[r2SCAN+rVV10] InZr3N5 (space group P-1): volume per atom = 13 Å3/atom
[r2SCAN+rVV10] Ni4Pd (space group I4/mmm): mass density = 9.97 g/cm^3, formation energy with respect to competing phases = 50 meV per atom, cohesive energy = 4.77 eV/atom, electronic density of states at the Fermi level N(E_F) = 1.28 per eV per atom
[HSE] monoclinic Zn3MoO6 (space group #5): calculated E_g^dir = 3.24 eV
[r2SCAN+rVV10] monoclinic Cu2NiWS5 (space group #5): volume per atom = 20 Å3/atom
[r2SCAN+rVV10, from the elastic constants] CoO2H (space group Pbcn): longitudinal elastic wave velocity of the polycrystalline aggregate = 9.29 km/s, polycrystalline shear wave velocity v_s = 5.41 km/s, Θ_D (elastic) = 945 K
[r²SCAN] tetragonal Cu4FeS4(001) surface (space group #121): surface energy = 0.4 J m⁻²
[r²SCAN] Mn11CoGe4 (space group Pmm2): mass density = 7.20 g/cm^3, formation energy with respect to competing phases = 50 meV per atom, cohesive energy = 3.62 eV/atom, electronic density of states at the Fermi level N(E_F) = 0.67 per eV per atom
[r2SCAN+U+rVV10] monoclinic Ta2VO7 (space group #14): mass density = 7.78 g/cm^3, formation energy with respect to competing phases = 20 meV per atom
[r²SCAN] TaW7Si16 (space group I4/mmm): B_0 = 229 GPa
[r²SCAN] tetragonal SrMg2Ge (space group #131): volume per atom = 29 Å3/atom
[r2SCAN+rVV10] trigonal S (space group #152), nonmagnetic calculation: ΔE_f = 0.0 eV/atom [observed: S (monoclinic, P21/c): formation enthalpy = 0.29 kJ/mol (298 K)]
[HSE] tetragonal Co2SiO4 (space group #122): calculated E_g^dir = 4.25 eV
[r²SCAN] cubic TiCo2As (space group #225) (remark: the magnetic order is undecided): magnetic moment = 0.7 μ_B/atom
[GGA-PBEsol] orthorhombic Zr6Co2C5N(120) surface (space group #47): workfunction = 3.7 eV
[r2SCAN+rVV10] monoclinic Rh2ZrS5 (space group #12): mass density = 5.44 g/cm^3, formation energy with respect to competing phases = 87 meV per atom, cohesive energy = 5.12 eV/atom
[r2SCAN+U] NiAs-type MgO: mass density = 3.55 g/cm^3 [observed: MgO (Fm-3m): density = 3.58 g/cm³ (Irtran 5)]
[r2SCAN+U] monoclinic Ca2Mn3O8 (space group #12) (remark: the magnetic order is undecided): magnetic moment = 0.7 μ_B/atom
[r²SCAN] orthorhombic Ba6Si (space group #63): volume per atom = 55 Å3/atom
[r2SCAN+rVV10] Mn2NbGa (space group Fm-3m), (100) surface: surface energy = 2.1 J m⁻²
[r2SCAN+U] tetragonal CaMn2GeN4 (space group #121): ΔE_f = -0.5 eV/atom
[r2SCAN+DMFT at 600 K] rhombohedral ordered Hf0.5Ti0.5N (space group #166): minimum of the magnetic-ion character at the VBM and at the CBM (DMFT, 0 if gapless or if the gap is set by a wide band) = 0.00 %
[HSE] La5P3Te (space group R3m): magnetic moment = 0.0 μ_B/atom
[r2SCAN+rVV10] orthorhombic TiSn3Sb5 (space group #47): mass density = 6.91 g/cm^3, formation energy with respect to competing phases = 76 meV per atom, cohesive energy = 3.34 eV/atom, electronic density of states at the Fermi level N(E_F) = 0.48 per eV per atom
[r2SCAN+U] orthorhombic Cu3MgO4 (space group #25): site magnetic moment (max.) = 0.69 μB, magnetic polarization J = 0.00 T, E(lowest non-FM order) − E(FM) = -78 meV per magnetic atom
[r2SCAN+rVV10 fit to orders] CrSeI (space group P3m1): spin-wave bandwidth from exchange constants fitted to magnetic orderings = 116 meV, θ_CW (fit to energies of magnetic configurations) = 462 K, mean-field magnetic transition temperature from exchange constants fitted to the energies of spin configurations = 462 K
[r²SCAN] trigonal InTiN2 (space group #164): volume per atom = 14 Å3/atom
[r²SCAN] orthorhombic Mn22GaB6 (space group #44): site magnetic moment (max.) = 3.61 μB, magnetic polarization J = 0.38 T, unsigned degree of spin polarisation at E_F = 34 %
[r²SCAN] monoclinic Zr3S(001) surface (space group #8): surface energy = 1.4 J m⁻²
[r2SCAN+U] rhombohedral HoCdMnScO6 (space group #146): mass density = 6.84 g/cm^3
[r2SCANh] monoclinic BaSrLuBiO6 (space group #7): calculated E_g^dir = 3.61 eV, mass density = 7.85 g/cm^3, formation energy with respect to competing phases = 13 meV per atom
[r²SCAN] rhombohedral Mg2Cr3VS8 (space group #166) (remark: not an altermagnet): maximum spin polarization of the current over all directions = 0.00 %, largest altermagnetic splitting between spin-up and spin-down bands = 0.00 eV, avg. altermagnetic splitting ΔE_avg = 0.000 eV
[r²SCAN] orthorhombic KLi4Ba3H11 (space group #19): volume per atom = 14 Å3/atom